Computed values

## gas-phase silylation Cu(hfac)(vtms) + SiH4 → Cu(SiH3)(vtms) + Hhfac, Hhfac: hexafluoroacetylacetone (enol), hfac: hexafluoroacetylacetonate, vtms: vinyltrimethylsilane, SiC5H12
ωB97X-D3(BJ) results
length of the new copper–silicon bond in the first reaction product: 2.29 angstrom
Cu–Si Mayer bond order in the first product (new bond): 0.98
Cu Hirshfeld charge (first product): 0.26 e
H–O internuclear separation for the new bond in the second-listed product: 0.99 angstrom
H-O Mayer BO (bond formed, product 2): 0.88